Calculated properties

## BiFe₂O₆Sb in Cm, +1% (100) biaxial strain
PBE results
net spin moment: 1.00 μB/atom

## CuGa₂O₄ in Fd3̄m, in the MnGa₂O₄ lattice
PBEsol results
net spin moment: 0.00 μB/atom

## Br₂CrO₂Ti in Pmm2, in the TiCrO₂Cl₂ lattice
HSEsol results
net spin moment: 0.67 μB/atom

## BiFe₂O₆Sc in R3
HSE06 results
net spin moment: 0.00 μB/atom

## Br₂Mn in C2/m, (001) in-plane biaxial strain of +1.6%, no out-of-plane cell relaxation
LDA+U results
net spin moment: 0.00 μB/atom

## IK₂MnP in Ima2, spin-polarized, FM
PBE results
net spin moment: 1.00 μB/atom

## orthorhombic FeSe in Cmme, +0.75% (001) biaxial strain
HSE06 results
net spin moment: 0.00 μB/atom

## ordered Sr₀.₅Ca₀.₅RuO₃ in I4̄2m
PBEsol results
net spin moment: 0.33 μB/atom

## Cr₂HfN₇Ti₄ in R3m
PBE results
net spin moment: 0.32 μB/atom

## Na4FeO3 in Cc, spins alternating (001) planes
HSE06 results
net spin moment: 0.00 μB/atom

## Cr₃Cu₄NiO₈ in C2/m
PBE+U results
net spin moment: 0.12 μB/atom

## ReS₄Ti in P6̄m2, in the WReS₄ lattice
PBE+D3(BJ) results
net spin moment: 0.07 μB/atom

## Gd2Au7AlP3 in I-4m2
PBE+U results
net spin moment: 0.00 μB/atom

## Br₂Cr in P1̄, -0.5% (001) biaxial strain
PBE+D3(BJ) results
net spin moment: 0.00 μB/atom

## AlInMn in Fmmm, -1.6% (010) biaxial strain
PBEsol results
net spin moment: 0.45 μB/atom

## Fe₆LiP₄ in P6̄m2
WC results
net spin moment: 0.50 μB/atom